Calculated properties

According to DFT (PBEsol), TiSnSe4O12 (P-1, No. 2) has a formation enthalpy of -1.37 eV atom⁻¹.
According to PBEsol+D3, AlInSi2Te6 (P312, No. 149) has a Hill-averaged shear modulus GH of 20.16 GPa, a VRH-averaged elastic modulus E of 50.71 GPa, a second-order elastic constant C11 of 96.98 GPa, a second-order elastic constant C12 of 30.14 GPa and a second-order elastic constant C13 of 14.39 GPa.